First-principles data

With PBEsol, we obtain for hexagonal BaAs [P63/mmc] an average volume per atom of 34.0 Å3/atom. With PBEsol, we obtain for hexagonal Hf3Pd2Al3 [P-62m] (under uniaxial strain of -2% in the [1-100] direction) a density of states within about 0.2 eV of the Fermi energy of 0.565 states/eV per atom, a strain energy per atom of 2.196 meV per atom and a stress along the uniaxial loading direction (positive for tension) of -1.835 GPa. With PBEsol+D3(BJ), we obtain for orthorhombic Cu2CdGeS4 (copper cadmium germanium sulfide) [Ama2] a density of states within about 0.4 eV of the Fermi energy of 0.388 states/eV per atom. Calculations on cubic V2Ir [Fd-3m] with BEEF-vdW yield a theoretical band gap of 0.00 eV. In experiments on V2Ir (phase not stated), the band gap is 0 eV (a metal, no gap). With MACE-MPA-0 (machine-learned potential), we obtain for monoclinic Ga4Al2AsSb5 [C2] (remark: without LO-TO splitting) an ω_max(Γ) of 302 1/cm. With PBEsol+DMFT, we obtain for NbW2Al [P4/mmm] (P4/mmm order with 33% unlike pairs) a highest long-lived on-site d-electron moment in the paramagnetic (PM) phase of 0.026 μB, a maximum short-time (τ = 0) d-shell moment of 1.686 μB and a quasiparticle mass renormalization of 1.023. With HSEsol, we obtain for tetragonal LaAsO4 (lanthanum arsenate) [I41/amd] ((001) in-plane biaxial strain of -3%) a theoretical band gap of 5.99 eV. Calculations on rhombohedral TiSn2Te6 [R-3] (ordering with R3 symmetry, 33% of pairs unlike) with rev-vdW-DF2 yield an E_f of -0.29 eV/atom. With r2SCAN+rVV10+SOC, we obtain for Pb2Sn2SeS3 [Cmmm] (+1% uniaxial strain along [001]) an average volume per atom of 25.8 Å3/atom. Calculations on Hf3ZrSb2As2 [P-3m1] (+3% biaxial strain in the (10-10) plane) with PBEsol yield an average volume per atom of 21.9 Å3/atom. Calculations on orthorhombic Ag6Au2In [Immm] with r²SCAN yield an E_f of -0.07 eV/atom. Calculations on orthorhombic Hf2SSeTe2 [Pmm2] with MACE-MPA-0 (machine-learned potential) yield an average volume per atom of 29.4 Å3/atom. Calculations on tetragonal Ba2Pd4Sn3Bi [P-4m2] with r²SCAN yield a theoretical band gap of 0.00 eV. With r2SCAN-L, we obtain for Pb3CdS2Se2 [R-3m] a theoretical smallest valence-to-conduction band gap at the same k-point of 0.924 eV. With rVV10, we obtain for monoclinic C2P2O6Te2 [C2/c] (pressure: 6 GPa) an average volume per atom of 13.0 Å3/atom. Calculations on monoclinic Zr3Ti2VNi2 [C2] with SG4 yield a density of states within about 0.2 eV of the Fermi energy of 1.254 states/eV per atom. Calculations on rhombohedral Fe6NO [R-3] with SevenNet-l3i5 (machine-learned potential) yield a G_Hill of 72.55 GPa, a polycrystalline Young's modulus (Hill) of 204.7 GPa, a C11 of 557.4 GPa, a C12 of 403.4 GPa, a C13 of 293.2 GPa and a C33 of 432.1 GPa. With r²SCAN, we obtain for trigonal Cd2Hg4Se3Te3 [P3m1] (remark: without LO-TO splitting) an ω_max(Γ) of 179 1/cm. Calculations on CrB-type scandium monosilicide with r²SCAN yield a longest Sc–X distance (X = first-shell neighbor) of 2.956 angstrom. Calculations on rhombohedral CS2 (carbon disulphide) [R-3c] (pressure: 1 GPa) with r2SCAN+D3(BJ) yield a theoretical band gap of 2.83 eV. With r²SCAN, we obtain for WRuIr2O8 [Cmm2] a longest Ru–X distance (X = first-shell neighbor) of 2.032 angstrom. With TASK, we obtain for orthorhombic YGa3Al2N6 [C222] a m_e* of 0.28 m₀. Calculations on Mg2WO5 [Cmcm] with WC yield an average volume per atom of 12.3 Å3/atom. With AK13, we obtain for orthorhombic BaPb2Te2Se [Immm] (remark: doubtful) a direction-averaged hole mass m_h (harmonic mean) of 0.299 m₀.